Computed values

La2Mn2O3Se2 (I4/mmm, no. 139), transition: Néel
functional: r2SCAN fit to orders, mean field
mean-field Néel temperature by the fit to orders: 518 K

NaFeO2 (I-42d, no. 122), transition: Néel
functional: r2SCAN+U fit to orders, mean field
mean-field Néel temperature by the fit to orders: 1145 K